DFT results

crystal & case & functional & remark & net s spin on the atom (in its PAW sphere) [electrons] & net p spin on the atom (in its PAW sphere) [electrons] & net d spin on the atom (in its PAW sphere) [electrons] \\
\hline
a-InGaZnO4 cooled at a rate of 270 × 10¹² K/s & In atom (neighbours O at 2.07, 2.15, 2.15, 2.20, 2.23 and 2.31 Å; nearest metal Ga at 2.99 Å; 4.33 Å from the defect) at interstitial H (charge 0; as H on metal; nearest metals Zn at 1.7 Å, Zn at 1.9 Å, In at 2.7 Å, Ga at 2.9 Å and Ga at 3.1 Å) & DFT (r2SCAN) & a learned potential made the glass; the structure isn't a minimum in HSE06; this form is never the stable one in HSE06 & -0.001 & 0.000 & 0.001 \\